* SiO₂/Si(001), O atom (bonded to 2 Si at 1.62 to 1.64 Å with an angle of 167°; 3.8 Å from the defect's centre; 1.1 Å into the amorphous SiO2 from the interface) at a Si dangling bond (backed by three Si, a model of the Pb1 centre) with added Br (charge 0; at the interface) in a stack: r2SCAN ΔSCF on HSE06 geometries (remark: atoms' shifts narrowly missed their lab check; one small model of the interface) core-level O 1s binding-energy shift (relative to the mean line inside the amorphous SiO2 without the defect) -0.70 eV